DFT results

a-HfO₂ with an OH site density of 6.7 sites/nm², ZrCl4 adsorbed on a full inhibitor layer of aniline (bound by aniline + OH* → C6H6N* + H2O; 4.2 per nm²), 1.19 nm² cell by transition-state theory on optB88-vdW//r2SCAN+rVV10 (remark: not checked against measurements; one patch of a glass that a learned potential made; with estimated vibrations) → Arrhenius parameter Ea of molecular desorption at 250 °C 0.70 eV, log10 of the rate coefficient for molecular desorption in s⁻¹ at 150 °C 10.5, log10 of the rate coefficient for molecular desorption in s⁻¹ at 250 °C 12.1